{"compound": "orthorhombic Hf2 Si6 W1", "space_group": "C222", "method": "SevenNet-0 (machine-learned potential)", "bulk elastic modulus [GPa]": 171}